First-principles data

crystal; space group; theory; energy separation between the two highest valence bands [eV]
orthorhombic MgO; Ibam; r²SCAN; 0.17
triclinic C12H14N4S2; P-1; r2SCAN+rVV10; 0.40